Simulation summary

CHGNet 0.3.0 (machine-learned potential) gives a (001) slab of tetragonal RuO₂ (ruthenium dioxide) in P4₂/mnm, #136 (film thickness 7.7 Å) an E_surf of 1.2 J/m².
DFT-r2SCAN predicts that orthorhombic MoFe₂B₄(001) surface in Immm, #71 (film thickness 18.7 Å) (remark: doubtful: it includes the strain energy of another functional's geometry) has an E_surf of 2.1 J/m².
DFT-PBEsol gives the (11-20) surface of GaAl2P3 in P3m1 (7.7 Å film) an E_surf of 0.9 J/m².
DFT (LDA) gives cubic NbAl₁₂(001) surface in Im3̄, #204 (film thickness 3.8 Å) (remark: doubtful: it includes the strain energy of another functional's geometry) an E_surf of 1.4 J/m².